Simulation summary

In3GaTeSe2S (space group #1) by r2SCAN+D3(BJ) → volume per atom 29 Å3/atom